Relaxed structures from a DFT study of the reaction N-ZrCl(NH2)2* + NH3 → N-Zr(NH2)3* + HCl (co-reactant's ligand exchange; following N-H* + ZrCl4 → N-ZrCl3* + HCl and then N-ZrCl3* + NH3 → N-ZrCl2(NH2)* + HCl and then N-ZrCl2(NH2)* + NH3 → N-ZrCl(NH2)2* + HCl; the grafted Zr is bonded to one N and three NH2 of the surface) on β-Si3N4(0001) with 6.0 NH2 and 6.0 NH per nm²

They can include metastable forms, forms that only their symmetry keeps from distorting, and reference structures, such as a clean host or a free molecule. Many lattices were held, and may come from another functional. Learned potentials proposed many of the starting structures, and made any amorphous part.

A slab (50 H, 72 N, 45 Si and 1 Zr atoms), relaxed in r2SCAN+rVV10 with the first 60 atoms held:
168
Lattice="13.1581 0 0 -6.5791 11.3953 0 0 0 25" pbc="T T F"
H 10.907 0.976 6
H 6.859 1.361 6
H 1.971 1.461 6
H 4.328 4.775 6
H 0.28 5.159 6
H 8.55 5.26 6
H -2.251 8.573 6
H 6.859 8.958 6
H 1.971 9.058 6
H 4.546 1.866 6.36
H -0.657 2.727 6.36
H 9.268 3.005 6.359
H -2.033 5.664 6.36
H 5.922 6.525 6.36
H 2.69 6.803 6.359
H 4.546 9.463 6.36
H -0.657 10.323 6.36
H -3.89 10.602 6.359
N 8.772 0 7.197
Si 10.487 0.212 7.197
Si 7.731 1.378 7.197
Si 1.52 2.207 7.197
N -0.203 2.392 7.197
N 4.609 2.426 7.197
N 8.752 2.779 7.197
N 2.193 3.798 7.197
Si 3.908 4.011 7.197
Si 1.152 5.177 7.197
Si 8.099 6.006 7.197
N -1.97 6.225 7.197
N 6.376 6.19 7.197
N 2.173 6.577 7.197
N -4.386 7.597 7.197
Si -2.672 7.809 7.197
Si 7.731 8.975 7.197
Si 1.52 9.804 7.197
N -0.203 9.989 7.197
N 4.609 10.023 7.197
N -4.406 10.375 7.197
N 4.386 0 8.649
N 10.985 1.02 8.649
N 1.97 1.372 8.649
N 6.782 1.406 8.649
Si 5.059 1.591 8.649
Si -1.152 2.42 8.649
Si 9.251 3.586 8.649
N -2.193 3.798 8.649
N 4.406 4.818 8.649
N 0.203 5.205 8.649
N 8.549 5.171 8.649
Si -1.52 5.39 8.649
Si 5.427 6.218 8.649
Si 2.672 7.384 8.649
N 4.386 7.597 8.649
N -2.173 8.617 8.649
N 1.97 8.969 8.649
N 6.782 9.003 8.649
Si 5.059 9.188 8.649
Si -1.152 10.017 8.649
Si -3.908 11.183 8.649
N 8.776 0.004 10.119
Si 10.496 0.202 10.1
Si 7.74 1.387 10.093
Si 1.508 2.206 10.108
N -0.218 2.402 10.098
N 4.612 2.412 10.095
N 8.76 2.792 10.099
N 2.19 3.797 10.13
Si 3.91 3.999 10.102
Si 1.154 5.186 10.103
Si 8.085 6.004 10.099
N -1.958 6.221 10.104
N 6.36 6.178 10.095
N 2.183 6.579 10.088
N -4.382 7.593 10.121
Si -2.664 7.808 10.099
Si 7.734 8.976 10.094
Si 1.507 9.807 10.09
N -0.216 9.994 10.103
N 4.618 10.012 10.091
N -4.4 10.381 10.097
N 11.002 1.014 11.548
N 6.785 1.404 11.544
Si 5.063 1.575 11.548
Si 2.67 7.391 11.545
N -2.186 8.637 11.549
N 1.991 8.97 11.516
N 6.774 8.956 11.527
Si 5.067 9.166 11.542
N 1.959 1.379 11.57
Si -1.166 2.429 11.559
Si 9.239 3.599 11.565
N 4.417 4.783 11.562
N 0.211 5.224 11.56
N 8.528 5.171 11.555
Si -1.505 5.413 11.578
Si 5.416 6.193 11.559
N 4.384 7.579 11.643
Si -1.123 10.019 11.605
Si -3.914 11.186 11.56
N -2.195 11.39 11.643
N -2.202 3.821 11.672
N 4.557 2.432 12.948
N 8.734 2.713 12.948
N 6.411 6.193 12.95
N 2.167 6.532 12.93
N 4.593 10.042 12.929
N -4.478 10.345 12.943
Si 10.499 0.215 13
Si 7.743 1.313 12.973
Si 1.512 2.22 13.021
N -0.178 2.449 12.953
Si 3.893 4.016 13.026
Si 1.151 5.167 13.016
Si 8.107 6.009 13.007
N -1.991 6.307 12.981
Si -2.707 7.859 12.985
Si 7.689 8.953 12.995
Si 1.546 9.787 12.969
N -0.139 10.009 12.989
N 8.753 7.601 13.124
N 2.222 11.375 13.109
N 2.192 3.8 13.152
H 9.511 2.632 13.609
H -0.498 3.169 13.604
H -2.445 5.672 13.643
H 2.9 6.531 13.638
H 6.07 6.873 13.63
H 4.143 9.418 13.604
H 4.239 1.782 13.666
H -4.745 11.037 13.664
H -3.068 9.654 14.185
N 10.89 1.116 14.424
N 6.76 1.232 14.44
N 1.819 1.284 14.444
H 6 1.91 14.394
N 4.329 4.897 14.441
N 0.158 5.08 14.429
N 8.709 5.201 14.413
N -2.367 8.915 14.376
N 6.721 8.88 14.42
N 2.131 9.007 14.393
H 8.432 4.235 14.533
H 11.864 1.356 14.553
H 5.306 5.108 14.591
H -0.476 5.854 14.574
H 1.757 8.094 14.614
H 6.039 9.613 14.564
H 2.757 1.057 14.795
Zr -0.574 10.307 15.096
H 1.225 1.541 15.222
H 7.34 1.49 15.233
H -2.68 8.464 15.234
H 2.117 9.603 15.222
H 10.49 0.722 15.268
H 3.874 4.59 15.291
H 0.675 4.873 15.275
H 8.607 5.722 15.275
H 7.234 8.677 15.268
N 4.311 0.114 15.637
H -0.889 7.671 16.084
H -3.023 11.025 16.119
H 4.582 0.871 16.264
N -0.496 8.577 16.312
N 0.897 10.875 16.55
H 7.955 0.362 16.689
H 0.168 8.432 17.064
H 1.028 10.348 17.406

A slab (50 H, 72 N, 45 Si and 1 Zr atoms), relaxed in r2SCAN+rVV10 with the first 60 atoms held:
168
Lattice="13.1581 0 0 -6.5791 11.3953 0 0 0 25" pbc="T T F"
H 10.907 0.976 6
H 6.859 1.361 6
H 1.971 1.461 6
H 4.328 4.775 6
H 0.28 5.159 6
H 8.55 5.26 6
H -2.251 8.573 6
H 6.859 8.958 6
H 1.971 9.058 6
H 4.546 1.866 6.36
H -0.657 2.727 6.36
H 9.268 3.005 6.359
H -2.033 5.664 6.36
H 5.922 6.525 6.36
H 2.69 6.803 6.359
H 4.546 9.463 6.36
H -0.657 10.323 6.36
H -3.89 10.602 6.359
N 8.772 0 7.197
Si 10.487 0.212 7.197
Si 7.731 1.378 7.197
Si 1.52 2.207 7.197
N -0.203 2.392 7.197
N 4.609 2.426 7.197
N 8.752 2.779 7.197
N 2.193 3.798 7.197
Si 3.908 4.011 7.197
Si 1.152 5.177 7.197
Si 8.099 6.006 7.197
N -1.97 6.225 7.197
N 6.376 6.19 7.197
N 2.173 6.577 7.197
N -4.386 7.597 7.197
Si -2.672 7.809 7.197
Si 7.731 8.975 7.197
Si 1.52 9.804 7.197
N -0.203 9.989 7.197
N 4.609 10.023 7.197
N -4.406 10.375 7.197
N 4.386 0 8.649
N 10.985 1.02 8.649
N 1.97 1.372 8.649
N 6.782 1.406 8.649
Si 5.059 1.591 8.649
Si -1.152 2.42 8.649
Si 9.251 3.586 8.649
N -2.193 3.798 8.649
N 4.406 4.818 8.649
N 0.203 5.205 8.649
N 8.549 5.171 8.649
Si -1.52 5.39 8.649
Si 5.427 6.218 8.649
Si 2.672 7.384 8.649
N 4.386 7.597 8.649
N -2.173 8.617 8.649
N 1.97 8.969 8.649
N 6.782 9.003 8.649
Si 5.059 9.188 8.649
Si -1.152 10.017 8.649
Si -3.908 11.183 8.649
N 8.772 0.002 10.118
Si 10.493 0.198 10.097
Si 7.738 1.387 10.093
Si 1.504 2.208 10.1
N -0.22 2.4 10.093
N 4.612 2.41 10.095
N 8.755 2.792 10.097
N 2.192 3.796 10.132
Si 3.912 3.998 10.102
Si 1.157 5.186 10.103
Si 8.087 6.007 10.102
N -1.959 6.217 10.098
N 6.361 6.186 10.095
N 2.186 6.58 10.09
N -4.381 7.596 10.129
Si -2.659 7.807 10.105
Si 7.74 8.983 10.099
Si 1.502 9.806 10.092
N -0.222 9.993 10.112
N 4.62 10.01 10.093
N -4.4 10.388 10.094
N 10.997 1.006 11.545
N 6.783 1.408 11.544
Si -1.174 2.42 11.547
Si 2.675 7.393 11.546
N 1.988 8.97 11.52
N 6.794 9.01 11.549
N 1.946 1.374 11.555
Si 5.063 1.576 11.551
Si 9.235 3.6 11.563
N 4.415 4.789 11.561
N 0.214 5.212 11.557
N 8.525 5.172 11.558
Si -1.504 5.395 11.563
Si 5.418 6.197 11.558
N 4.393 7.588 11.645
N -2.173 8.617 11.56
Si 5.076 9.178 11.551
Si -1.127 10.007 11.623
Si -3.91 11.195 11.551
N 10.953 3.808 11.653
N -2.195 11.389 11.663
N -0.181 2.433 12.932
N 4.538 2.43 12.946
N 8.734 2.714 12.946
N 6.417 6.202 12.945
N -1.998 6.275 12.947
N 2.17 6.525 12.927
N 4.591 10.046 12.94
N -4.426 10.322 12.931
Si 10.496 0.219 13.003
Si 7.741 1.318 12.975
Si 1.508 2.215 13.004
Si 3.889 4.02 13.023
Si 1.143 5.166 13.023
Si 8.112 6.003 13.019
Si -2.702 7.828 12.997
Si 7.708 8.954 13.015
Si 1.542 9.788 12.973
N -0.143 10.003 13.012
N 2.219 11.377 13.113
N 2.186 3.79 13.18
N 8.756 7.596 13.154
H 4.065 1.796 13.592
H 9.508 2.644 13.612
H -0.515 3.116 13.613
H -2.385 5.643 13.649
H 2.9 6.521 13.639
H 6.072 6.878 13.628
H 4.139 9.418 13.609
H -3.755 10.422 13.685
H 5.91 1.855 14.285
N 10.888 1.12 14.426
N 6.722 1.245 14.407
N 1.983 1.359 14.439
N 4.335 4.911 14.432
N 0.16 5.094 14.444
N 8.695 5.187 14.423
N 6.731 8.884 14.433
N 2.126 9.008 14.4
N -2.233 8.674 14.462
H 1.492 0.483 14.583
H 11.859 1.351 14.582
H 8.405 4.231 14.571
H 5.318 5.113 14.56
H 1.763 8.091 14.622
H 6.04 9.606 14.583
H -0.411 5.903 14.652
H -1.527 8.122 14.981
H -3.019 8.781 15.097
Zr -0.53 10.368 15.133
H 7.217 1.576 15.229
H 2.152 9.61 15.224
H 10.456 0.75 15.265
H 1.905 1.936 15.269
H 3.911 4.579 15.288
H 0.688 4.833 15.269
H 8.677 5.726 15.278
H 7.203 8.622 15.288
H 3.523 0.18 15.4
N -2.217 11.277 15.891
N -0.271 8.538 16.301
N 0.964 11.021 16.518
H 8.099 0.473 16.566
H 4.506 0.532 16.658
H 0.63 8.334 16.719
H -0.96 8.344 17.024
H 1.128 10.507 17.375

A slab (50 H, 72 N, 45 Si and 1 Zr atoms), relaxed in r2SCAN+rVV10 with the first 60 atoms held:
168
Lattice="13.1581 0 0 -6.5791 11.3953 0 0 0 25" pbc="T T F"
H 10.907 0.976 6
H 6.859 1.361 6
H 1.971 1.461 6
H 4.328 4.775 6
H 0.28 5.159 6
H 8.55 5.26 6
H -2.251 8.573 6
H 6.859 8.958 6
H 1.971 9.058 6
H 4.546 1.866 6.36
H -0.657 2.727 6.36
H 9.268 3.005 6.359
H -2.033 5.664 6.36
H 5.922 6.525 6.36
H 2.69 6.803 6.359
H 4.546 9.463 6.36
H -0.657 10.323 6.36
H -3.89 10.602 6.359
N 8.772 0 7.197
Si 10.487 0.212 7.197
Si 7.731 1.378 7.197
Si 1.52 2.207 7.197
N -0.203 2.392 7.197
N 4.609 2.426 7.197
N 8.752 2.779 7.197
N 2.193 3.798 7.197
Si 3.908 4.011 7.197
Si 1.152 5.177 7.197
Si 8.099 6.006 7.197
N -1.97 6.225 7.197
N 6.376 6.19 7.197
N 2.173 6.577 7.197
N -4.386 7.597 7.197
Si -2.672 7.809 7.197
Si 7.731 8.975 7.197
Si 1.52 9.804 7.197
N -0.203 9.989 7.197
N 4.609 10.023 7.197
N -4.406 10.375 7.197
N 4.386 0 8.649
N 10.985 1.02 8.649
N 1.97 1.372 8.649
N 6.782 1.406 8.649
Si 5.059 1.591 8.649
Si -1.152 2.42 8.649
Si 9.251 3.586 8.649
N -2.193 3.798 8.649
N 4.406 4.818 8.649
N 0.203 5.205 8.649
N 8.549 5.171 8.649
Si -1.52 5.39 8.649
Si 5.427 6.218 8.649
Si 2.672 7.384 8.649
N 4.386 7.597 8.649
N -2.173 8.617 8.649
N 1.97 8.969 8.649
N 6.782 9.003 8.649
Si 5.059 9.188 8.649
Si -1.152 10.017 8.649
Si -3.908 11.183 8.649
N 8.775 0.004 10.115
Si 10.494 0.205 10.099
Si 7.739 1.389 10.099
Si 1.509 2.207 10.107
N -0.218 2.399 10.101
N 4.615 2.413 10.098
N 8.764 2.791 10.097
N 2.19 3.799 10.127
Si 3.91 3.997 10.101
Si 1.155 5.188 10.104
Si 8.083 6.004 10.098
N -1.957 6.22 10.103
N 6.358 6.178 10.096
N 2.182 6.584 10.094
N 8.772 7.591 10.114
Si -2.669 7.805 10.095
Si 7.735 8.976 10.091
Si 1.507 9.809 10.089
N -0.218 9.987 10.103
N 4.615 10.012 10.091
N -4.404 10.382 10.095
N -2.208 8.635 11.543
N 6.773 8.949 11.523
N 2.002 8.98 11.522
Si 5.068 9.165 11.535
N 11.001 1.011 11.55
N 1.967 1.384 11.568
N 6.792 1.405 11.55
Si 5.072 1.574 11.553
Si -1.159 2.422 11.567
Si 9.248 3.602 11.559
N 4.406 4.789 11.56
N 0.216 5.232 11.564
N 8.532 5.173 11.551
Si -1.502 5.412 11.578
Si 5.414 6.191 11.557
Si 2.668 7.396 11.551
Si -1.14 10.011 11.599
Si -3.912 11.19 11.555
N -2.196 11.393 11.632
N -2.191 3.818 11.673
N 4.384 7.58 11.652
N 4.577 2.443 12.947
N 8.739 2.729 12.939
N 6.408 6.182 12.948
Si 1.509 9.824 12.944
N 4.598 10.057 12.919
N -4.481 10.345 12.931
Si 10.484 0.224 13.003
Si 7.731 1.344 13.002
Si 1.532 2.22 13.024
N -0.163 2.432 12.963
Si 3.9 4.013 13.026
Si 1.152 5.175 13.022
Si 8.104 5.998 13.007
N -1.995 6.307 12.975
N 2.166 6.553 12.954
Si -2.72 7.852 12.979
Si 7.691 8.955 12.987
N -0.168 9.956 12.978
N 8.74 7.594 13.122
N 2.21 11.388 13.099
N 2.196 3.809 13.152
H 9.497 2.674 13.621
H -0.491 3.147 13.616
H -2.426 5.669 13.649
H 2.931 6.491 13.628
H 6.057 6.846 13.638
H 4.389 1.806 13.717
H 4.373 9.427 13.68
H -4.71 11.028 13.671
H -3.014 9.678 14.185
N 10.875 1.096 14.434
N 1.877 1.284 14.445
N 4.327 4.903 14.445
N 0.16 5.086 14.436
N 8.697 5.199 14.42
N -2.376 8.888 14.375
N 6.728 8.914 14.429
N 6.806 1.232 14.46
N 1.793 9.122 14.513
H 11.834 1.347 14.622
H 6.15 1.982 14.636
H 8.408 4.24 14.563
H 5.309 5.08 14.607
H -0.438 5.885 14.605
H 1.673 8.12 14.617
H 6.191 9.747 14.632
H 2.817 1.051 14.779
H 2.553 9.463 15.085
Zr -0.49 10.085 15.143
H 1.295 1.524 15.238
H -2.738 8.45 15.22
H 7.263 8.64 15.245
H 10.348 0.87 15.267
H 7.378 1.046 15.291
H 3.864 4.582 15.286
H 0.684 4.859 15.273
H 8.62 5.736 15.274
N 4.482 0.011 15.741
H 4.773 0.857 16.227
H -1.105 7.477 16.181
N -0.615 8.351 16.337
H -2.826 10.999 16.324
N 0.841 10.884 16.663
H 1.626 10.338 17.004
H -0.02 8.234 17.149
H 0.417 11.297 17.49

A slab (50 H, 72 N, 45 Si and 1 Zr atoms), relaxed in r2SCAN+rVV10 with the first 60 atoms held:
168
Lattice="13.1581 0 0 -6.5791 11.3953 0 0 0 25" pbc="T T F"
H 10.907 0.976 6
H 6.859 1.361 6
H 1.971 1.461 6
H 4.328 4.775 6
H 0.28 5.159 6
H 8.55 5.26 6
H -2.251 8.573 6
H 6.859 8.958 6
H 1.971 9.058 6
H 4.546 1.866 6.36
H -0.657 2.727 6.36
H 9.268 3.005 6.359
H -2.033 5.664 6.36
H 5.922 6.525 6.36
H 2.69 6.803 6.359
H 4.546 9.463 6.36
H -0.657 10.323 6.36
H -3.89 10.602 6.359
N 8.772 0 7.197
Si 10.487 0.212 7.197
Si 7.731 1.378 7.197
Si 1.52 2.207 7.197
N -0.203 2.392 7.197
N 4.609 2.426 7.197
N 8.752 2.779 7.197
N 2.193 3.798 7.197
Si 3.908 4.011 7.197
Si 1.152 5.177 7.197
Si 8.099 6.006 7.197
N -1.97 6.225 7.197
N 6.376 6.19 7.197
N 2.173 6.577 7.197
N -4.386 7.597 7.197
Si -2.672 7.809 7.197
Si 7.731 8.975 7.197
Si 1.52 9.804 7.197
N -0.203 9.989 7.197
N 4.609 10.023 7.197
N -4.406 10.375 7.197
N 4.386 0 8.649
N 10.985 1.02 8.649
N 1.97 1.372 8.649
N 6.782 1.406 8.649
Si 5.059 1.591 8.649
Si -1.152 2.42 8.649
Si 9.251 3.586 8.649
N -2.193 3.798 8.649
N 4.406 4.818 8.649
N 0.203 5.205 8.649
N 8.549 5.171 8.649
Si -1.52 5.39 8.649
Si 5.427 6.218 8.649
Si 2.672 7.384 8.649
N 4.386 7.597 8.649
N -2.173 8.617 8.649
N 1.97 8.969 8.649
N 6.782 9.003 8.649
Si 5.059 9.188 8.649
Si -1.152 10.017 8.649
Si -3.908 11.183 8.649
N 8.772 0.001 10.12
Si 10.49 0.206 10.099
Si 7.737 1.389 10.106
Si 1.51 2.205 10.104
N -0.217 2.387 10.1
N 4.614 2.412 10.1
N 8.766 2.788 10.091
N 2.188 3.796 10.118
Si 3.908 3.997 10.097
Si 1.159 5.188 10.101
Si 8.082 6.005 10.096
N -1.957 6.221 10.101
N 6.357 6.182 10.095
N 2.18 6.59 10.094
N 8.771 7.592 10.112
Si -2.67 7.805 10.094
Si 7.734 8.977 10.092
Si 1.502 9.807 10.091
N -0.223 9.98 10.116
N 4.612 10.014 10.089
N -4.401 10.38 10.096
Si 9.264 3.605 11.543
N 4.386 4.807 11.547
N 8.533 5.168 11.543
N 1.99 8.985 11.533
N 6.769 8.961 11.524
Si 5.062 9.174 11.536
N 10.989 1.008 11.555
N 1.974 1.379 11.56
N 6.799 1.406 11.564
Si 5.077 1.573 11.556
Si -1.154 2.409 11.567
N 0.223 5.229 11.559
Si -1.493 5.405 11.569
Si 5.406 6.196 11.55
Si 2.665 7.401 11.552
N -2.217 8.627 11.551
Si -1.145 10 11.62
Si -3.902 11.186 11.555
N -2.188 11.387 11.63
N -2.176 3.812 11.655
N 4.381 7.589 11.652
N 4.574 2.453 12.933
N 8.77 2.741 12.919
N 6.397 6.172 12.942
N 4.575 10.063 12.918
N -4.466 10.335 12.934
Si 10.458 0.23 13.011
Si 7.728 1.391 13.035
Si 1.551 2.224 13.01
N -0.151 2.414 12.963
Si 3.905 4.015 13.014
Si 1.148 5.173 13.023
Si 8.095 5.981 13.002
N -1.991 6.292 12.956
N 2.171 6.55 12.958
Si -2.739 7.813 12.967
Si 7.691 8.954 12.985
Si 1.493 9.833 12.956
N -0.191 9.927 13.027
N 8.755 0.003 13.139
N 2.201 3.812 13.131
N 8.72 7.579 13.11
H 9.516 2.705 13.613
H -0.484 3.13 13.614
H 2.96 6.441 13.599
H 6.054 6.841 13.631
H -2.297 5.659 13.693
H 4.374 9.431 13.683
H -4.652 11.018 13.686
H 4.846 1.963 13.781
H -2.996 9.626 14.211
N 10.874 1.096 14.435
N 1.937 1.296 14.437
N 4.327 4.9 14.437
N 0.172 5.077 14.443
N 8.675 5.192 14.426
H 1.792 8.012 14.425
N -2.424 8.792 14.409
N 6.722 8.92 14.425
N 6.824 1.497 14.485
N 1.804 9.03 14.49
H 11.829 1.359 14.624
H 8.411 4.226 14.567
H 5.303 5.103 14.604
H 6.193 9.759 14.625
H 2.907 1.255 14.735
H 6.543 2.417 14.795
H -0.229 5.96 14.771
H 2.581 9.343 15.056
H 1.357 1.521 15.237
H 0.7 4.675 15.211
H -2.884 8.338 15.195
H 7.244 8.637 15.246
Zr -0.45 9.666 15.204
H 7.106 0.905 15.273
H 10.313 0.954 15.262
H 3.85 4.605 15.279
H 8.58 5.728 15.279
N -0.433 7.714 16.022
H -2.95 10.762 16.076
N -1.946 10.897 16.065
H -1.258 7.23 16.361
N 0.773 10.759 16.574
H 4.843 0.275 16.687
H 0.318 7.489 16.67
H 1.771 10.65 16.713
H 0.4 11.183 17.416
